Task: estimate the HSE06 on r2SCAN geometries result for a Ga atom (bonded to 5 O; 3.99 Å from the defect) at an O vacancy holding two H (charge +2; as one H on metal and a hydroxyl; the missing O was bonded to 3 Ga; nearest metals Ga at 1.8 Å, Ga at 2.1 Å, Ga at 2.1 Å, Ga at 3.1 Å and Ga at 3.6 Å) in non-crystalline In-Ga oxide of metal composition In:Ga = 1:5 (remark: such values missed their lab check; a learned potential made the glass; the sign means little, as η is near 1).
Answer: ⁷¹Ga quadrupole coupling C_Q (eQV_zz/h) -13.1 MHz

Task: estimate the r2SCAN result for a Ga atom (bonded to 4 O; 2.86 Å from the defect) at interstitial H (charge -1; as a hydroxyl; nearest metals Ga at 2.3 Å, Zn at 2.5 Å, Ga at 2.7 Å, Zn at 2.8 Å and Ga at 2.9 Å) in non-crystalline Ga-Zn oxide of metal composition Ga:Zn = 2:1 (remark: such values missed their lab check; a learned potential made the glass; metals trap two of the electrons).
Answer: ⁷¹Ga quadrupole coupling C_Q (eQV_zz/h) 14.3 MHz and electric field gradient asymmetry parameter 0.58

Q: What does r2SCAN give for a Ga atom (bonded to 4 O at 1.82 to 1.89 Å) in amorphous Ga-Zn oxide (Ga:Zn = 5:1) (defect-free, quenched sample 4) (remark: such values missed their lab check; a learned potential made the glass)?
A: The ⁷¹Ga quadrupole coupling C_Q (eQV_zz/h) is -14.7 MHz and the electric field gradient asymmetry parameter is 0.75.

Q: What does r2SCAN give for a Ga atom (bonded to 4 O; 2.70 Å from the defect) at interstitial H (charge -1; as a hydroxyl; nearest metals Ga at 2.5 Å, Ga at 2.5 Å, Ga at 2.7 Å, Ga at 3.2 Å and Ga at 3.2 Å) in am-Ga2O3 (remark: such values missed their lab check; a learned potential made the glass; metals trap two of the electrons)?
A: The ⁷¹Ga quadrupole coupling C_Q (eQV_zz/h) is 18.9 MHz and the electric field gradient asymmetry parameter is 0.48.